| Crystal | Symmetry | Theory | Remark | Electron effective mass [m_0] |
|---|---|---|---|---|
| CaBe2Sb2 | P-3m1 | WC | doubtful: the gap is so narrow that the bands may be inverted | 0.33 |